Simulation summary

Formula	Symmetry	System	Method	Result
WTi2(010) surface	P21/m, No. 11	4.5 Å thick layer	r²SCAN	N(E) within ~0.2 eV of EF 1.460 states/eV per atom
AlPt2Ti	P4/mmm, No. 123	neutral Al monovacancy (V_Al), calculated in a cell of 32 atoms	SCAN+rVV10	N(E) within ~0.4 eV of EF 0.620 states/eV per atom
Ga4HgP4Se(11-20) surface	R3m, No. 160	5.8 Å thick layer	PBEsol	ionization potential 5.48 eV
Fe3RuSr4O12	P4/mmm, No. 123	neutral Fe monovacancy (V_Fe) (site 1 of 3), calculated in a cell of 40 atoms	r2SCAN+rVV10	N(E) within ~0.4 eV of EF 0.204 states/eV per atom; spin polarization ratio near the Fermi energy 53.69 %; total magnetic moment per cell 23.84 μB; maximum local spin moment 2.969 μB